Computed values

monoclinic HfO2 [P21/c], S on O's site next to S on O's site, charge -1, spin 1/2, on the O site with 3 Hf at a mean 2.08 Å and the O site with 3 Hf at a mean 2.08 Å, about C1 symmetry, nucleus: Hf with 7 O at 2.04 to 2.28 Å, 3.35 Å from the atom with the most spin by PBEsol on HSE06 geometries => site spin magnetisation (Voronoi-cell integration) 0.064 electrons
4H-silicon carbide, S_C–B_Si center, 4H polytype, charge 0, spin 1/2, on the hexagonal site of C and the hexagonal site of Si, about Cs symmetry, nucleus: C with 4 Si at 1.84 to 1.89 Å, 1.84 Å from the atom with the most spin by hybrid DFT (HSE06) (remark: the cell is far too small for this state; sensitive to the k-mesh) => site spin magnetisation (Voronoi-cell integration) 0.017 electrons, atomic s spin population ρs (PAW sphere) 0.005 electrons, PAW-sphere p spin population of the atom -0.005 electrons